Benchmark for NaF (Fm-3m)

### Lattice thermal conductivity at 300 K
| source | value | notes |
|---|---|---|
| Boltzmann equation in PET-MAD, on a structure that the potential relaxed and DFT didn't, by the Boltzmann equation in a learned potential | 19.73 W/(m K) | calculated |
| experiment | 10.5 W/(m K) | thermal conductivity, 273 K, sample pressed at 8000 atm |